DFT results

A-La2O3, Ni substitutional on La (Ni_La), charge +1, spin 2, about Cs symmetry, nucleus: Ni with 4 O at 1.86 to 1.93 Å, part of the defect and with the most spin
functional: PBEsol on HSE06 geometries
remark: transition-metal guests' couplings missed their lab check; a lower, rearranged state exists; much of the isotropic part may be the PAW potential's error; the orbital term is left out, and may be large
isotropic ⁶¹Ni hyperfine interaction: 28.3 MHz

α-Al2O3 (space group R-3c), interstitial Ni, charge +3, spin 1/2, about Ci symmetry, nucleus: Ni with 6 O at 1.85 to 1.98 Å and 2 Al at 2.27 to 2.28 Å, part of the defect and with the most spin
functional: DFT-HSE06
remark: transition-metal guests' couplings missed their lab check; much of the isotropic part may be the PAW potential's error; the orbital term is left out, and may be large
isotropic ⁶¹Ni hyperfine interaction: 59.2 MHz